Li₂HgGeS₂Se₂ (Fmm2, no. 42), +2% biaxial strain in the (001) plane by DFT (r2SCAN) -> CBM effective mass 0.19 mₑ
Pb₅CdSe₃Te₃ (P3m1, no. 156) by DFT (r2SCAN) -> CBM effective mass 0.19 mₑ